Computed values

1. beta-GaSe, temperature: 300, bands: hse06, carriers: holes, doping: 19: AMSET without the carriers' screening of phonons (r2SCAN's bands fitted to HSE06's, with spin-orbit coupling) hole mobility at 300 K (AMSET) 107 cm²/(V s), second-best-axis μ_p at 300 K computed with AMSET 30 cm²/(V s), relative contribution of polar optical phonons to hole scattering in the pure crystal at 300 K 87 %, hole POP scattering rate at 300 K (undoped crystal) 37.9 per ps, AMSET-calculated mobility at 300 K for a hole concentration of 10¹⁹ cm⁻³ 50 cm²/(V s), σ (p = 10¹⁹ cm⁻³, 300 K, AMSET) 81 S/cm [observed: hole mobility = 210 cm²/(V s) (hexagonal, along c)]
2. Bi2OS2 (space group P4/nmm): AMSET without the carriers' screening of phonons (r2SCAN's bands fitted to HSE06's, with spin-orbit coupling) hole mobility at 300 K (AMSET) 124 cm²/(V s), p-type PF_max (AMSET, 300 K) 15.6 μW/(cm K²), Seebeck coefficient calculated with AMSET at 300 K and a hole concentration of 10¹⁹ cm⁻³ 261 μV K⁻¹, maximum p-type thermoelectric figure of merit at 300 K (assumed κ_L) 0.37, second-best-axis μ_p at 300 K computed with AMSET 186 cm²/(V s), hole POP scattering rate at 300 K (undoped crystal) 63.7 per ps
3. CuBe2GaTe4 (space group I-4), temperature: 300, bands: hse06, carriers: holes, doping: 19: AMSET without the carriers' screening of phonons (r2SCAN's bands fitted to HSE06's, with spin-orbit coupling) hole mobility at 300 K (AMSET) 232 cm²/(V s), second-best-axis μ_p at 300 K computed with AMSET 223 cm²/(V s), relative contribution of polar optical phonons to hole scattering in the pure crystal at 300 K 90 %, hole POP scattering rate at 300 K (undoped crystal) 16.9 per ps, AMSET-calculated mobility at 300 K for a hole concentration of 10¹⁹ cm⁻³ 113 cm²/(V s), σ (p = 10¹⁹ cm⁻³, 300 K, AMSET) 180 S/cm
4. GaZnAgS3 (space group Cm, no. 8): AMSET without the carriers' screening of phonons (r2SCAN's bands fitted to HSE06's, with spin-orbit coupling) hole mobility at 300 K (AMSET) 20 cm²/(V s), p-type PF_max (AMSET, 300 K) 5.82 μW/(cm K²), Seebeck coefficient calculated with AMSET at 300 K and a hole concentration of 10¹⁹ cm⁻³ 378 μV K⁻¹, second-best-axis μ_p at 300 K computed with AMSET 8 cm²/(V s), hole POP scattering rate at 300 K (undoped crystal) 76.8 per ps, relative contribution of polar optical phonons to hole scattering in the pure crystal at 300 K 88 %